Simulation summary

Crystal  Symmetry  Functional  Remark  Formation enthalpy [eV per atom]
BaAl2SiSn  P3m1  GGA-PBEsol  -  -0.27
SrMgCu<sub>2</sub>Zn<sub>2</sub>  P-3m1  OFR2  -  -0.16
SrCaTi2SnO8  Cm  vdW-DF-cx  doubtful: it includes the strain energy of another functional's geometry  -2.95
ordered InAs<sub>0.25</sub>P<sub>0.75</sub>  Cm  r²SCAN  -  -0.37
Ga<sub>3</sub>BNP<sub>3</sub>  Cm  GGA-PBEsol  -  -0.21
CaAgZnSi<sub>2</sub>  I-4m2  rev-vdW-DF2  -  -0.32
TaWB  Cmcm  r²SCAN  -  -0.59
In<sub>3</sub>Al<sub>3</sub>P<sub>5</sub>Bi  P3m1  MS-B86bl  -  -0.28
ordered Zr<sub>2.5</sub>Ti<sub>0.5</sub>Sn  I4/mmm  SevenNet-l3i5 (machine-learned potential)  -  -0.35
SrCuBiF  P4/nmm  DFT-LDA  doubtful: it includes the strain energy of another functional's geometry  -1.69
Pb<sub>2</sub>Nb<sub>2</sub>O<sub>7</sub>  Cmc2<sub>1</sub>  r²SCAN  -  -2.37
ZrTiN  Cmmm  DFT-LDA  doubtful: it includes the strain energy of another functional's geometry  -1.55
MgBe<sub>2</sub>SeS<sub>2</sub>  Cc  r²SCAN  -  -1.24
MgMnCu4Si2S8  Pm  GGA-PBEsol  -  -0.64
ScHfTaO<sub>6</sub>  P4<sub>2</sub>nm  r²SCAN  -  -3.56
WRu<sub>3</sub>  Pmmn  TM  doubtful: it includes the strain energy of another functional's geometry  -0.04
NiPt2Ag3Bi6  R-3  PET-OMat-S (machine-learned potential)  -  -0.09
Hf<sub>2</sub>V<sub>3</sub>Pt  R-3m  RPA@r2SCAN  -  -0.46
ordered Cd<sub>0.75</sub>Hg<sub>0.25</sub>Se  P-43m  GGA-PBEsol  -  -0.47
Ta<sub>2</sub>ZrAsP<sub>2</sub>  Amm2  GGA-PBEsol  -  -0.95
TaZrC  P3m1  DFT-LDA  -  -0.60
ordered In<sub>0.2</sub>Al<sub>0.8</sub>N  R3m  r²SCAN  -  -1.22
ordered ZnS<sub>0.6</sub>Se<sub>0.2</sub>Te<sub>0.2</sub>  Imm2  GGA-PBEsol  -  -0.67
TiIr<sub>6</sub>Rh  Fm-3m  r²SCAN  -  -0.40
Heusler TiRu<sub>2</sub>Al  Fm-3m  r²SCAN  -  -0.84
In3AsS2  Immm  HSE  -  -0.40
Na<sub>2</sub>LiSb  P6<sub>3</sub>/mmc  GGA-PBEsol  -  -0.50
Pb2GeSn  R-3m  HSE  -  0.21
BaSe3  Cmcm  GGA-PBEsol  -  -1.00
Cd5MgSe3Te3  P3m1  r²SCAN  -  -0.74
C<sub>3</sub>Si<sub>7</sub>  I-4m2  GGA-PBEsol  -  0.74
FeGa<sub>2</sub>  Fm-3m  HSE  not the ground state; doubtful  0.63